Simulation summary

| Compound | Case | Functional | TS bond length of the new H-N bond [Å] | TS bond length of the new Cu-O bond [Å] | TS bond length of the scissile O-H bond [Å] | Cu-N distance at the transition state (a bond that the reaction breaks, shortest of 3) [Å] | Cu-N distance at the transition state (a bond that the reaction breaks, longest of 3) [Å] | Imaginary wavenumber of the transition state (lower limit) [cm⁻¹] |
|---|---|---|---|---|---|---|---|---|
| α-cristobalite SiO2(101) with a single-silanol density of 4.9 nm⁻² | reaction O-H* + [Cu(iPr-amd)]2 → O-Cu2(iPr-amd)* + HiPr-amd (first ligand exchange; iPr-amd = N,N'-diisopropylacetamidinato), 1.63 nm² cell | r2SCAN+rVV10 | 1.07 | 2.09 | 1.58 | 1.94 | 3.04 | 677 |